According to optB88-vdW//rev-vdW-DF2, the reaction Ir(EtCp)(CO)2* → Ir(EtCp)(CO)* + CO* on Ir(111) (remark: the same calculation in rev-vdW-DF2 missed its lab check; an adsorbate's ring lies on the surface, and has nearly left its metal) has an activation barrier from the adsorbed reactant of 0.15 eV.
According to r²SCAN+rVV10//rev-vdW-DF2, the reaction SiH* → H* + Si* on Co/Si-terminated CoSi2(110) (remark: the same calculation in rev-vdW-DF2 missed its lab check) has an activation barrier from the adsorbed reactant of 0.77 eV.